Formula  Space group  Method  Remark  Largest atomic moment [μB]  Magnetisation [T]  Lead of parallel spins over the best other order [meV per magnetic atom]
orthorhombic Cs3NiCl5  Cmcm, orthorhombic  r2SCAN+U  -  1.67  0.00  -3
cubic Rb2LiTiF6  Fm-3m, cubic  r2SCAN+U  the magnetic order is undecided  0.72  0.08  0.0
rhombohedral Ni2Co3O8  R-3m, rhombohedral  r2SCAN+U  -  1.67  0.09  -57.5
rhombohedral LaMg2RuO6  R-3, rhombohedral  r2SCAN+rVV10  -  1.63  0.00  -26.6